First-principles data

[MS-B86bl] SrY2S3 (P-3m1), (11-20) face, film 7.9 angstroms in thickness (remark: doubtful: it includes the strain energy of another functional's geometry): surface energy σ = 0.9 J m-2